Ca2P6O17 (P21) by r²SCAN => B_0 43 GPa
Zn4SeS3 (#215) by r²SCAN => B_0 75 GPa